DFT results

formula, case, theory, remark, result
amorphous Ga-Zn oxide (Ga:Zn = 1:1), "O atom (neighbours Ga at 1.81 Å (which has 4 O), Ga at 1.83 Å (4 O), Zn at 2.04 Å (4 O); 2.28 Å from the defect) at an O vacancy (charge +2; the missing O was bonded to 1 Ga and 3 Zn; nearest metals Zn at 2.0 Å, Zn at 2.3 Å, Zn at 2.5 Å, Ga at 3.2 Å and Ga at 3.2 Å)", r2SCAN, such values missed their lab check; a learned potential made the glass; includes a lasting rearrangement of the glass, NQCC C_Q for ¹⁷O 5.69 MHz; asymmetry parameter of the nuclear quadrupole interaction 0.53
"Kr–Pd pair (neutral atoms, isolated)", "lowest electronic state found, head-on collision, vs. center-of-mass energy", scalar-relativistic MP2, not checked against measurements, internuclear separation at closest approach for E = 1000 eV 0.658 angstrom; internuclear separation at closest approach for E = 3000 eV 0.468 angstrom